Compound & Symmetry & Case & Method & Remark & Result \\
\hline
L12 TiPt3 & - & Mg substitutional on Ti (Mg_Ti), on 1 of 8 sublattice sites & r2SCAN+SOC & doubtful & density of states within about 0.4 eV of the Fermi level 0.394 states/eV per atom \\
PdAu7 & Fm-3m & - & r2SCAN+rVV10+SOC & - & density of states within about 0.4 eV of the Fermi level 0.296 states/eV per atom \\
Cu3AsS4 & #215 & Te substitutional on S (Te_S), on 1 of 16 sublattice sites & DFT-PBEsol & - & density of states within about 0.4 eV of the Fermi level 0.417 states/eV per atom \\
D03 Fe3Al & - & Re substitutional on Fe (Re_Fe) (next to 8 Fe), on 1 of 24 sublattice sites & r2SCAN+rVV10 & - & density of states within about 0.4 eV of the Fermi level 0.813 states/eV per atom; spin polarisation near the Fermi level -45.96 %; largest spin moment on one atom 2.743 μB \\
KTiS2 & R3m & neutral K vacancy, 28-atom cell & DFT-PBEsol & - & density of states within about 0.4 eV of the Fermi level 0.611 states/eV per atom \\
BaIr2BP & #107 & C substitutional on B (C_B), on 1 of 5 sublattice sites & DFT-HSE06 & - & density of states within about 0.4 eV of the Fermi level 0.161 states/eV per atom \\
TaMo3Se8 & #44 & Nb substitutional on Mo (Nb_Mo) (site 2 of 2), on 1 of 6 sublattice sites & rVV10 & - & density of states within about 0.4 eV of the Fermi level 0.525 states/eV per atom \\
TaTi4C5 & #87 & - & DFT-r2SCAN & - & density of states within about 0.4 eV of the Fermi level 0.199 states/eV per atom \\
La3Rh18Ga2Si10 & #5 & distant pair & SOGGA & - & density of states within about 0.4 eV of the Fermi level 0.392 states/eV per atom \\
HfTe2 & P-3m1 & Ta substituting for Hf, under -2.4% of biaxial strain in the (0001) plane, 25% Ta & rev-vdW-DF2 & - & density of states within about 0.4 eV of the Fermi level 0.394 states/eV per atom \\
Ca3Mg2Ag & #12 & - & optB88-vdW & - & density of states within about 0.4 eV of the Fermi level 0.742 states/eV per atom \\
Au4Ag & #139 & Mg substitutional on Ag (Mg_Ag), on 1 of 5 sublattice sites & DFT-HSE06 & - & density of states within about 0.4 eV of the Fermi level 0.219 states/eV per atom \\
LaY5SbAs5 & #1 & - & DFT-PBEsol & - & density of states within about 0.4 eV of the Fermi level 0.155 states/eV per atom; energy of mixing from LaY5Sb6 and LaY5As6 in the C2/m structure 14.02 meV/atom \\
MnFePt2Ni12 & #123 & neutral H interstitial (H_i), 32-atom simulation cell & DFT-PBEsol & - & density of states within about 0.4 eV of the Fermi level 1.277 states/eV per atom; net spin moment of the cell 27.7 μB; largest spin moment on one atom 3.223 μB \\
TiHf5C5N & #10 & neutral H interstitial (H_i), 24-atom simulation cell & r2SCAN+SOC & - & density of states within about 0.4 eV of the Fermi level 0.163 states/eV per atom \\
FeCoPt3Ni4 & Cm & - & DFT-r2SCAN & - & density of states within about 0.4 eV of the Fermi level 0.779 states/eV per atom; spin polarisation near the Fermi level -61.91 %; shear modulus (Hill average) 92.85 GPa; Young's modulus (Hill average) 244.5 GPa; largest spin moment on one atom 3.273 μB; energy of mixing from Co2Pt3Ni4 and Fe2Pt3Ni4 in the C2/m structure -10.03 meV/atom \\
C54 TiSi2 & Fddd & - & vdW-DF-C09 & - & density of states within about 0.4 eV of the Fermi level 0.371 states/eV per atom \\
hcp Co & - & Ir on a lattice site (Ir_Co), on 1 of 36 sublattice sites & r2SCAN+rVV10 & - & density of states within about 0.4 eV of the Fermi level 0.818 states/eV per atom; spin polarisation near the Fermi level -66.10 %; net spin moment of the cell 60.88 μB; largest spin moment on one atom 1.834 μB \\
ordered TiTa0.25Nb0.75C2 & #12 & neutral antisite Nb on the Ti sublattice (Nb_Ti) (site 2 of 2), 48-atom simulation cell & DFT-r2SCAN & - & density of states within about 0.4 eV of the Fermi level 0.301 states/eV per atom \\
BaCuBi & P-6m2 & - & vdW-DF2 & - & density of states within about 0.4 eV of the Fermi level 0.305 states/eV per atom \\
CaCu2O3 & #59 & - & DFT (LDA) & - & density of states within about 0.4 eV of the Fermi level 0.306 states/eV per atom \\
Hf5Al11 & P4mm & neutral Al vacancy (site 4 of 7), 32-atom cell & DFT-PBEsol & - & density of states within about 0.4 eV of the Fermi level 0.401 states/eV per atom \\
SrNiSiN & #129 & As substitutional on N (As_N), on 1 of 8 sublattice sites & GAM & - & density of states within about 0.4 eV of the Fermi level 0.376 states/eV per atom \\
ScTi2Ni3 & #123 & - & optB88-vdW & - & density of states within about 0.4 eV of the Fermi level 1.094 states/eV per atom \\